Within DFT (r2SCAN), Mg₃ZnO₄ in P4/mmm is found to have an electronic permittivity of 3.40, an ionic permittivity of 8.87, a refractive index of 1.84, a birefringence of 0.020, a reflectance below the gap of 0.088 and an electronic polarisability of 7.98 Å³ per formula unit.